1. vacuum-separated Hf0.5Zr0.5O2 (111) slab containing 5 cation layers and constructed from the monoclinic structure (space group P21/c), Hf and Zr in alternate planes, with 1 × (O added as a peroxide) on each face per 49 Å² cell: r2SCAN+rVV10 (remark: not checked against measurements) mean bond length of peroxide O bound to 1 cation (at the face with the higher vacuum level) 2.13 Å, mean Bader charge of peroxide O bound to 1 cation (at the face with the higher vacuum level) -0.64 e, mean bond length of peroxide O bound to 2 cations (at the face with the higher vacuum level) 2.15 Å, mean Bader charge of peroxide O bound to 2 cations (at the face with the higher vacuum level) -0.75 e